DFT results

HSE06@PBE run on SnGeSi4N8 (space group Pm, no. 6), +3% uniaxial strain parallel to [001] finished: calculated smallest direct gap = 4.071 eV
GGA-PBE run on Ba3TaTi2O9 (space group P4/mmm), -1.5% uniaxial strain along [100] (remark: doubtful) finished: spin polarization near E_F = 15.69 %
GGA-PBEsol run on ZrCrN2 (space group R-3m) finished: volume per atom = 10.0 Å^3/atom
PET-MAD-S 1.6 (machine-learned potential) run on Pb4SSe3 (space group P4/mmm) (remark: doubtful: it includes the strain energy of another functional's geometry) finished: formation energy per atom = -0.68 eV per atom
PBE+U run on NaMn3Ru4O12 (space group Im-3) finished: unit-cell edge length a = 7.558 Å
GGA-PBE run on Cr4PtSi (space group Pccm) finished: formation energy per atom = 0.04 eV per atom
GGA-PBEsol run on Ti3V2N5 (space group Immm, no. 71), -0.5% uniaxial strain parallel to [100] finished: volume per atom = 8.9 Å^3/atom
GGA-PBEsol run on Ga3AlSb4 (space group P-4m2) finished: isotropic shear modulus μ (Hill approximation) = 30.81 GPa, E_VRH = 77.32 GPa, elastic constant C11 = 99.09 GPa, elastic constant C12 = 20.53 GPa, elastic constant C13 = 38.16 GPa